Computed values

## the aqueous oxidation of the Ge-Ge bond of Ge(GeH3)F2-GeH3 (a cluster model of germanium) by peracetic acid, 3 further explicit waters, etchant at 1 mol/L, multistep oxidation
r2SCAN-D4/SMD//B3LYP-D4 results
remark: this method missed its lab check; ωB97M-V's barriers for Ge and SiGe are far above those from measured etch rates
ΔG‡(25 °C, largest rise from reactants or any earlier minimum): 57.0 kJ mol⁻¹
log₁₀(k_TST/s⁻¹) per bond (25 °C, [etchant] = 1 M): 2.8

## non-crystalline In–Ga–Zn oxide with [In]:[Ga]:[Zn] = 1:4:1, H atom (of a hydroxyl; nearest O at 0.963 and 2.15 Å; its O has Ga at 1.90 Å (which has 5 O), Ga at 2.00 Å (6 O)) at interstitial H (charge -1; as a hydroxyl; nearest metals Ga at 2.4 Å, Ga at 2.4 Å, Ga at 2.5 Å, In at 2.7 Å and In at 2.9 Å)
r2SCAN results
remark: such values missed their lab check, which had only other elements; a learned potential made the glass; metals trap two of the electrons, and in HSE06 such forms are almost never as stable as charge +1; includes a lasting rearrangement of the glass
²H NMR quadrupolar coupling parameter C_Q: 0.296 MHz
asymmetry parameter η of the electric field gradient tensor: 0.06

## V_O in a-In-Ga-Zn-O (In:Ga:Zn = 2:1:1), site average
HISS results
remark: a learned potential made the glass; leaves out levels buried in the valence band, so may be too shallow; some of its traps are shallow in r2SCAN, and may ionise in a larger cell
ε_def − E_CBM (occupied Kohn-Sham level), q = 0: -1.78 eV

## θ-TaN, (10-11)-oriented single crystal, current direction [-12-10], completely diffuse boundary scattering at the surfaces
r2SCAN + a Boltzmann size-effect model results
remark: not checked against measurements; its bulk resistivity comes from a calculation that missed its lab check
resistivity at 295 K for a film thickness of 5 nm: 173 μΩ-cm
resistivity at 295 K for a film thickness of 10 nm: 111 μΩ-cm
resistivity at 295 K for a film thickness of 20 nm: 74.7 μΩ-cm

## Mo(110) surface reaction Si(CH3)3(N(CH3)2) → Si(CH3)3 + N(CH3)2 (all species adsorbed)
rev-vdW-DF2 results
remark: not checked against measurements
ΔE of reaction with adsorbates at infinite separation: -1.07 eV

## adsorbate-free Ru(0001) against model SiOCH (methylated a-SiO2, 2.8 Si-bound CH3 and 1.4 OH per square nanometre), initial uptake of tricarbonyl(trimethylenemethane)ruthenium after the inhibitor aniline (100 Pa; a layer with a one-molecule gap in each cell wherever it stays), partial pressure of the precursor: 10 Pa
transition-state theory on optB88-vdW//r2SCAN+rVV10 (no better than guessing on published processes) results
remark: r2SCAN+rVV10 missed its lab check on sticking probabilities; first steps on ideal surfaces, not a film's selectivity; one patch of a glass that a learned potential made; the slab may have a lower form; this approach missed its lab check on selectivity; uptake on Ru(0001) may be too high; uptake on SiOCH is rough
orders of magnitude by which uptake on Ru(0001) is faster than on SiOCH at 150 °C: 8.2

## aqueous-phase Si–N bond cleavage by H2O in the silicon nitride model cluster Si(NH2)2F-NHSiH3, no further explicit waters, etchant at 1 mol/L, associative path
LC-ωPBE-D3(BJ)/SMD//B3LYP-D4 results
remark: this method missed its lab check; probably overstates the barrier, as another protonated group would leave first; ωB97M-V's Si-N barriers are far below those from measured etch rates
ΔG‡(25 °C, largest rise from reactants or any earlier minimum): 113.8 kJ mol⁻¹
decadic logarithm of the Eyring–Polanyi rate per bond in s⁻¹ at 25 °C in neat water: -7.1

## Mo(NH)(PF3)3 adsorbed on Mo/N-terminated β-Mo2N(001)
optB88-vdW//rev-vdW-DF2 results
remark: the same calculation in rev-vdW-DF2 missed its lab check; some starts fell apart, so it may be short-lived
formation energy referenced to solid Mo and gas-phase HF, PH3, NH3 and H2: -8.67 eV

## AlN (wurtzite), Sr content 4.17% and Zr content 4.17% of cation sites, zero stress, single Al44Sr2Zr2N48 SQS, monodomain state
r2SCAN results
remark: not checked against measurements
stiffness coefficient C11: 353 GPa
stiffness coefficient C12: 136 GPa
stiffness coefficient C13: 111 GPa
stiffness coefficient C33: 329 GPa
stiffness coefficient C44: 107 GPa

## a shorted capacitor of wurtzite GaN (0001) between N-ended TiN(111) electrodes, 8 cation planes thick, rock-salt TiN strained to fit the film, abrupt single-domain model
r2SCAN+rVV10 results
remark: not checked against measurements
mean out-of-plane polar shift between the cation and anion sublattices in the bulk: 0.64 Å

## gas-phase dissociative electron attachment e⁻ + In(allyl)2 → In(allyl) + allyl⁻
PBE0-D3(BJ)//ωB97X-D3(BJ) results
remark: not checked against measurements; a structure keeps a stray imaginary mode
thermochemical reaction threshold ΔE(0 K): -0.10 eV

## Dy-substituted wurtzite AlN (8.33% cation-site substitution), zero stress, single Al44Dy4N48 SQS, monodomain state
LDA results
remark: the same calculation in r2SCAN+rVV10 missed its lab check
33 component of the piezoelectric strain tensor d: 8.3 pm/V
31 component of the piezoelectric strain tensor d: -3.5 pm/V
15 component of the piezoelectric strain tensor d: -3.6 pm/V
d33,f with in-plane substrate clamping, along c: 5.69 pm/V

## F on O's site in amorphous In-Ga-Zn oxide (In:Ga:Zn = 2:3:1), at an O site originally bonded to Ga at 1.86 Å, Zn at 2.05 Å, In at 2.10 Å, In at 2.30 Å
r2SCAN results
remark: a learned potential made the glass; not checked against measurements; one site in one model
transition level ε(+/-) measured down from the CBM: -1.26 eV

## Cu in Fm-3m, randomly placed Ru atoms on Cu sites, 2.9 defects per 100 lattice sites
PBEsol results
minimum interatomic distance r_min for Ru-Ru pairs: 2.40 Å
minimum interatomic distance r_min for Ru-Cu pairs: 2.51 Å
minimum interatomic distance r_min for Cu-Cu pairs: 2.45 Å

## bare TiN (100) substrate, reacted NF3 (split into N (on N and Ti) and 3 × F (on Ti)), adsorbed at an areal density of 0.86/nm²
r2SCAN on r2SCAN+rVV10 geometries results
remark: other products may be lower
Φ_(surface+adsorbate): 4.54 eV

## non-crystalline In–Ga–Zn oxide with [In]:[Ga]:[Zn] = 10:1:1, In atom (neighbours O at 2.08, 2.15, 2.16 and 2.18 Å; nearest metal In at 2.99 Å; 2.9 Å from the defect) with the most spin in its sphere at an O vacancy holding one H (charge 0; as H on metal; the missing O was bonded to 4 In; nearest metals In at 1.9 Å, In at 2.3 Å, Zn at 2.6 Å, In at 2.8 Å and In at 2.9 Å)
r2SCAN results
remark: not checked against measurements; a learned potential made the glass; it may ionize in a larger cell; this method's Ga and In couplings were 30 to 70% too small in two measured radicals; the isotropic part lacks core polarization; this form is never the stable one in HSE06
¹¹⁵In hyperfine tensor average (A_xx + A_yy + A_zz)/3: 2779 MHz
smallest-magnitude principal value of the ¹¹⁵In hyperfine tensor: 2699 MHz
intermediate-magnitude principal value of the ¹¹⁵In hyperfine tensor: 2702 MHz
principal hyperfine parameter A_ii of ¹¹⁵In (largest in magnitude): 2937 MHz